Computed values

Compound	System	Theory	Remark	Classical capture barrier from the configuration-coordinate curves (hole capture at charge -1) [eV]	Marcus capture barrier (hole capture at charge -1) [eV]
monoclinic HfO2	Vac_O-In_Hf associate, on the O site with 3 Hf neighbours at a mean 2.08 Å, net spin 1 μB at charge 0 and 0 μB at charge -1	DFT-r2SCAN	one charge is never the lowest (negative U); one vibration describes it poorly; the host also self-traps holes; such barriers missed their lab check, and real ones can be far lower	0.43	0.24